| Compound | Space group | Functional | Remark | Result | experimental value |
|---|---|---|---|---|---|
| Ge3N4 | P31c | RPBE | doubtful: it includes the strain energy of another functional's geometry | E_form 0.14 eV/atom | Ge3N4 (phase not stated): formation enthalpy -15.1 kcal/mol (298 K) |
| Al4B4P5As3 | P3m1 | MACE-MPA-0 (machine-learned potential) | - | E_form -0.15 eV/atom | - |
| NdCoAl4 | Pmma | DFT (PBE) | - | cell volume per atom 17.8 Å³/atom | - |
| CdZnTe2 | R3m | PET-MAD-S 1.6 (machine-learned potential) | - | cell volume per atom 31.8 Å³/atom | - |